Computed values

- GaO(010) slab [Immm], 6.0 Å thin film: HISS calculated minimum direct energy gap 3.825 eV
- HgSe4Zn3 [P3m1]: HISS electron band mass 0.12 m_e
- BaCaMgZn [F-43m], neutral Ba-on-Ca antisite defect, supercell size: 32 atoms: PBEsol near-Fermi-level density of states (DOS, window half-width ≈ 0.4 eV) 0.829 states/eV per atom
- Y2Se3 [C2/c], (010) surface, 18.0 Å film: PBEsol conduction band minimum below the vacuum level 3.9 eV
- Ca2SnO4 [Pbam]: HISS calculated widest DOS gap near the Fermi level EF 5.506 eV, calculated HOMO-LUMO energy gap ΔEHL 5.506 eV; vs measured: band gap 5.05 eV
- AsS [C2/m], neutral F at an interstitial site, supercell size: 36 atoms: rVV10 largest displacement magnitude among host-lattice atoms 0.540 Å
- CoO2Pt [R-3m], Cu incorporated on the Pt sublattice, site fraction 1/7: HSE03 (remark: doubtful: the average over energy may be far from the value at the Fermi level itself, and can even change the other way) near-Fermi-level density of states (DOS, window half-width ≈ 0.4 eV) 0.066 states/eV per atom
- Au3V(110) slab [P4/nmm], 8.8 Å thin film: PBEsol net spin moment 0.2 μB per atom
- Cl2Sn [C2/m], neutral missing Sn atom (5-fold site), Cl-rich environment, 27 atoms per supercell: optB86b-vdW (remark: doubtful: it includes the strain energy of another functional's geometry) energy of formation -1.8 eV
- Mg6Sn2O [P-3m1]: vdW-DF-cx calculated E_gap 0.0 eV
- Ag2Au5(110) slab [C2/c], 9.3 Å thin film: r2SCAN average nearest-neighbor distance ⟨dNN⟩ 2.795 Å, slab thickness between the outermost nuclei 8.521 Å, shortest interatomic contact 2.748 Å
- Bi2Ga2Sn [I4/mmm], Pb incorporated on the Sn sublattice, site fraction 1/5: LDA near-Fermi-level density of states (DOS, window half-width ≈ 0.4 eV) 0.533 states/eV per atom
- δ-Al3Ni2, Pt incorporated on the Ni sublattice, site fraction 1/12: OFR2 (remark: doubtful: it includes the strain energy of another functional's geometry) substitution energy E_sub -0.8 eV
- Ir2Si2Sr [Fmmm]: r2SCAN length of lattice vector a 5.846 Å, b 5.847 Å, cell length c 10.47 Å, density ρ 9.808 g/cm³, average nearest-neighbor distance ⟨dNN⟩ 2.568 Å, average bond length from Sr to its 16 closest atoms 3.287 Å
- AuCu2Pd5 [I4/mmm], neutral C at an interstitial site, supercell size: 32 atoms: PBEsol near-Fermi-level density of states (DOS, window half-width ≈ 0.4 eV) 0.785 states/eV per atom
- NiRh3(111) slab [Pm-3m], 4.3 Å thin film: r2SCAN (remark: doubtful) electron work function 5.1 eV
- BaO5Se2 [C2/c]: r²SCAN+D3(BJ) V/N 16 Å3/atom
- GeZr(010) slab [Cmcm], 10.1 Å thin film: PET-MAD-S 1.6 (machine-learned potential) specific surface energy 1.3 J/m^2
- N8TiZr7 [P4/mmm], neutral H at an interstitial site, supercell size: 32 atoms: r2SCAN largest displacement magnitude among host-lattice atoms 0.149 Å
- Br2Cl4Cs2Zr [C2/m]: PBEsol Hill-averaged shear modulus GH 5.43 GPa, Young's modulus (Voigt–Reuss–Hill average) 14.15 GPa, Poisson's ratio (Voigt–Reuss–Hill average) 0.303, polycrystalline P-wave velocity 2.244 km/s, vt (polycrystal) 1.192 km/s
- N3WY [Cmcm]: B3PW91 calculated widest DOS gap near the Fermi level EF 2.487 eV, calculated HOMO-LUMO energy gap ΔEHL 2.487 eV
- Ti2Mn2IrCoGe2 [P-4m2], Au substituting for Co, 1 in 4: PET-OMat-S (machine-learned potential) substitution energy E_sub 1.9 eV
- C2MgMnO6 [R-3], neutral missing Mn atom, supercell size: 40 atoms: mBEEF total spin moment ms of the cell 13 μ_B, maximum local spin moment 4.515 μ_B
- Br6CdInTl, (11-20) thin film, thickness ≈ 10 Å: HSE06 calculated E_gap 3.8 eV
- perovskite F3FeNa(001) slab, 8.1 Å thin film: r2SCAN maximum local spin moment 3.566 μ_B
- β-AgAlO2, B incorporated on the Al sublattice, site fraction 1/8: revTPSS (remark: doubtful: it includes the strain energy of another functional's geometry) substitution energy E_sub 1.8 eV
- alpha-CdP2, Ti incorporated on the Cd sublattice, site fraction 1/8: r2SCAN substitution energy E_sub 0.0 eV
- GeHf2 [I4/mcm], La incorporated on the Hf sublattice, site fraction 1/16: optB88-vdW (remark: doubtful: it includes the strain energy of another functional's geometry) substitution energy E_sub 1.7 eV
- MoNb2S8Ta [Pmm2], neutral missing Nb atom (site 1 of 2), supercell size: 24 atoms: HSE06+D3(BJ) near-Fermi-level density of states (DOS, window half-width ≈ 0.4 eV) 0.341 states/eV per atom
- Ge2LaNi(110) slab [Pnma], 9.0 Å thin film: PBEsol specific surface energy 1.2 J/m^2
- Rb2Te5 [C2/m], neutral native Rb interstitial, Rb-rich environment, 28 atoms per supercell: PET-OMAD-S (machine-learned potential) energy of formation 0.1 eV
- L12 TiAl3 [Pm-3m], Pb substituting for Ti, 1 in 8: r2SCAN substitution energy E_sub 4.2 eV